Computed values

Task: estimate the r2SCAN+rVV10 result for Ca4N2S in Pnma.
Answer: net magnetic moment 0.0 μB per atom

Task: estimate the r²SCAN result for Ti3Al in P63/mmc.
Answer: net magnetic moment 0.0 μB per atom

Task: estimate the r²SCAN result for monoclinic InTaO4.
Answer: net magnetic moment 0.0 μB per atom

Task: estimate the r²SCAN result for Hf2Si in I4/mcm.
Answer: net magnetic moment 0.0 μB per atom

Task: estimate the r²SCAN result for SrMnO3 in Pm-3m.
Answer: net magnetic moment 0.0 μB per atom

Q: What does r²SCAN give for Tm2NbCo2 in Immm (remark: 4f moments left out)?
A: The net magnetic moment is 0.0 μB per atom.

Task: estimate the r²SCAN result for La4PS3 in I4/mmm.
Answer: net magnetic moment 0.0 μB per atom

Task: estimate the GGA-PBEsol result for K2HfO3 in Pnma.
Answer: net magnetic moment 0.0 μB per atom

Q: What does r²SCAN give for Ca3LaAu2 in P21/m?
A: The net magnetic moment is 0.0 μB per atom.

Q: What does r²SCAN give for Sc5In2Si in I4/mcm (remark: the magnetic order is undecided)?
A: The net magnetic moment is 0.1 μB per atom.

Q: What does r²SCAN give for Co6GaGe in P4/mmm?
A: The net magnetic moment is 1.2 μB per atom.

Q: What does r²SCAN give for TlIn2GaTe4 in I222?
A: The net magnetic moment is 0.0 μB per atom.

Task: estimate the r²SCAN result for BaCu2O2 in I41/amd.
Answer: net magnetic moment 0.0 μB per atom

Task: estimate the r²SCAN result for ordered Ta0.5Nb0.5C in R-3m.
Answer: net magnetic moment 0.0 μB per atom

Task: estimate the r²SCAN result for EuOsSi2 in P21/m.
Answer: net magnetic moment 0.0 μB per atom

Q: What does r²SCAN give for SrNi9P5 in P63/mmc?
A: The net magnetic moment is 0.0 μB per atom.